Computed values

Within HISS, VS2 (space group R3m) (-3.6% uniaxial strain along [1-100], other dimensions held) is found to have a largest spin moment on one atom of 1.103 μB. Al4In2P3As3 (space group P3m1) (-1% biaxial strain in the (0001) plane) was studied in HSE, where its lowest optical phonon at the zone centre (negative if imaginary) equals 37.76 cm⁻¹. AuLiZr2 (space group P4/mmm) (on the lattice of Zr2PdAu) was studied in GGA-PBEsol, where its resistivity times mean free path, ρλ (in the basal plane) equals 7.346 10⁻¹⁶ Ω m² and its resistivity times mean free path, ρλ (along c) equals 9.008 10⁻¹⁶ Ω m². Within HISS, SrMgZnGa2 (space group I-4m2) (+1.5% biaxial strain in the (110) plane) (remark: without LO-TO splitting) is found to have a top optical phonon of 234 cm⁻¹. Bi3SbO2S4 (space group Cm) was studied in GGA-PBEsol, where its lowest optical phonon at the zone centre (negative if imaginary) equals 44.92 cm⁻¹, its mean electronic relative permittivity equals 12.26 and its long-wavelength refractive index (mean over directions) equals 3.502. Within HISS+SOC, Ga5InB2N8 (space group R3m) is found to have a computed band gap of 3.01 eV. La3O4At (space group P4/mmm) was studied in r2SCAN+D3(BJ)-ATM (remark: without LO-TO splitting), where its top optical phonon equals 513 cm⁻¹. Within HSE, RhPS (space group P2_13) is found to have an energy of formation of -0.97 eV per atom. Within PBE0, Ga2Al3As5 (space group Imm2) is found to have a computed smallest direct gap of 2.747 eV. Within HSE, NbV3CN3 (space group P3m1) (on the lattice of NbW3CN3) (remark: doubtful: the average over energy may be far from the value at the Fermi level itself, and can even change the other way) is found to have a density of states within about 0.2 eV of the Fermi level of 0.335 states/eV per atom. Z-phase CrNbN (+3% shear strain between [100] and [001]) was studied in PBEsol+DMFT, where its computed band gap equals 0.00 eV. Within GW (G₀W₀@PBEsol), MgCN2 (space group P6_3/mmc) (+4.5% shear strain between [1-100] and [0001]) is found to have a computed smallest direct gap of 6.271 eV. Within optB88-vdW, RhTiAs (space group F-43m) (remark: without LO-TO splitting) is found to have a top optical phonon of 240 cm⁻¹. cubic perovskite MgCsCl3 was studied in PET-MAD-S 1.6 (machine-learned potential), where its shear modulus (Hill average) equals 23.83 GPa, its Young's modulus (Hill average) equals 58.35 GPa, its elastic constant C11 equals 62.89 GPa, its elastic constant C12 equals 21.50 GPa, its elastic constant C44 equals 26.17 GPa and its Poisson's ratio (Hill average) equals 0.225. Within PET-OMat-S (machine-learned potential), Pd2LaCaAs2 (space group P-3m1) (+1.2% uniaxial strain along [11-20]) is found to have a lowest optical phonon at the zone centre (negative if imaginary) of 62.99 cm⁻¹. Within HSE, beta-Ta2N (remark: without LO-TO splitting) is found to have a top optical phonon of 633 cm⁻¹.